Computed values

At the LDA level, Al1 C2 In1 La6 in #225 (remark: doubtful: the cell and its end members may not have kept one structure) shows an energy of mixing from La3AlC and La3InC in the Pm-3m structure of 0.256 meV/atom.